Calculated properties

1. KAsO3 (R-3): DFT-PBEsol lowest optical phonon at the zone centre (negative if imaginary) 141.5 cm⁻¹, mean electronic relative permittivity 3.358, mean lattice thermal conductivity at 300 K 6.311 W/(m K), lattice thermal conductivity across the c axis at 300 K 8.054 W/(m K), lattice thermal conductivity along the c axis at 300 K 2.824 W/(m K), mean lattice thermal conductivity at 300 K with a single isotope of each element 6.327 W/(m K)
2. SrAl2Te4 (P4/nbm): mBJ mean electron mass 0.31 electron masses